| Formula | System | Theory | Remark | Result |
|---|---|---|---|---|
| hydroxylated monoclinic ZrO2(-111), with 4.5 bridging OH per nm², carrying the product of Ru(C6H6)(chd) → Ru(C6H6)* + chd | reaction Ru(C6H6)* + H2 → Ru(H2)* + C6H6 (with the co-reactant's H-H bond parted), 1.33 nm² cell | HSE06-D3(BJ)//r2SCAN+rVV10 | not checked against measurements; a lower path may exist | activation energy Ea referenced to the adsorbed state 0.63 eV; TS energy relative to separated reactants 0.44 eV |
| W(110), with half a layer of O in threefold hollows (2×1) | reaction MoO2Cl2 → MoO2Cl* + Cl* at a full inhibitor layer of aniline (bound by aniline → C6H6N* + ½ H2; 3.5 per nm²), less one molecule per cell,, 1.70 nm² cell, gas at 10 Pa | transition-state theory on rev-vdW-DF2//r2SCAN+rVV10 | not checked against measurements; an unconfirmed saddle; the product can fall back, so it assumes a further step that takes 1 s; with estimated vibrations | log10(r_net / s⁻¹) per site at 250 °C, competing reactions neglected -2.6; log10(r_net / s⁻¹) per site at 400 °C, competing reactions neglected -1.9; log10(r_net / s⁻¹) per site at 550 °C, competing reactions neglected -3.0 |
| bare Cu(100) | reaction Hf(NMe2)4 → C8H23HfN4* + H* (by C-H scission; Hf(NMe2)4 = tetrakis(dimethylamido)hafnium) at a full inhibitor layer of aniline (bound by aniline → C6H6N* + ½ H2; 3.9 per nm²), less one molecule per cell,, 1.01 nm² cell, gas at 10 Pa | transition-state theory on rev-vdW-DF2//r2SCAN+rVV10 | not checked against measurements; a product has no bond to the surface, and might desorb; from a constrained structure, not a true saddle; the inhibitors move aside, over an unknown barrier; with estimated vibrations | log10 of the backward rate constant (s⁻¹) at 250 °C 10.0 |
| a-Al2O3 with an OH site density of 7.2 sites/nm² | reaction O-H* + MoO2(acac)2 → O-MoO2(acac)* + Hacac (MoO2(acac)2 = bis(acetylacetonato)dioxomolybdenum) at a full inhibitor layer of acetylacetone (enol) (bound by Hacac + OH* → C5H7O2* + H2O; 3.6 per nm²), less one molecule per cell,, A = 1.11 nm², P = 10 Pa | transition-state theory on optB88-vdW//r2SCAN+rVV10 | not checked against measurements; from a constrained structure, not a true saddle; one patch of a glass that a learned potential made; the inhibitors move aside, over an unknown barrier; the slab has a lower form; the top may be a constrained point on the way into the layer; with estimated vibrations | log10 of the backward rate constant (s⁻¹) at 250 °C 6.1; log10 of the reactive sticking coefficient at 250 °C -7.4 |
| a-TiO2 with an OH site density of 4.1 sites/nm² | reaction Ru(cymene)(chd) → Ru(cymene)* + chd (Ru(cymene)(chd) = (1,3-cyclohexadiene)(p-cymene)ruthenium), A = 1.46 nm², P = 10 Pa | transition-state theory on optB88-vdW//r2SCAN+rVV10 | not checked against measurements; one patch of a glass that a learned potential made | kB T² d ln k_des/dT for the gaseous product at 250 °C 0.87 eV; log10 k_des (k_des in s⁻¹) for the gaseous product at 250 °C 8.3 |
| amorphous HfO2 slab terminated by 6.7 F per nm² | MoO2Cl2 adsorbed on a full inhibitor layer of (dimethylamino)trimethylsilane (bound by SiMe3(NMe2) + F* → C2H6N* + SiC3H9F; 2.5 per nm²), A = 1.19 nm², P = 10 Pa | transition-state theory on rev-vdW-DF2//r2SCAN+rVV10 | not checked against measurements; one patch of a glass that a learned potential made; the slab has a lower form; with estimated vibrations | log10 θ_mol,eq (fractional, non-reactive) at 400 °C -7.0 |
| a-Si3N4 slab terminated by NH2 (4.3 nm⁻²) and NH (4.3 nm⁻²) | reaction N-H* + HfCl4 → N-HfCl3* + HCl at a full inhibitor layer of (3-aminopropyl)triethoxysilane (bound by APTES → SiC9H22NO3* + H*; 1.7 per nm²), 1.16 nm² supercell | ωB97M-V//r2SCAN+rVV10 | not checked against measurements; its edge-sharing tetrahedra may be unusually reactive; one patch of a glass that a learned potential made; other bonds change too; the reference layer relaxed to a lower form; the slab has a lower form | ΔE_rxn (separated reactants → adsorbed products) -0.96 eV; ΔE_rxn (separated reactants → separated products) -0.21 eV |
| (2×1)-O/Mo(110) with 1/2 ML of O at 3-fold sites | HfCl4 adsorbed on a full inhibitor layer of butanethiol (bound by BuSH → C4H9S* + ½ H2; 5.0 per nm²), A = 1.82 nm², P = 10 Pa | transition-state theory on optB88-vdW//r2SCAN+rVV10 | not checked against measurements; with estimated vibrations | log10 θ_mol,eq (fractional, non-reactive) at 250 °C -7.3 |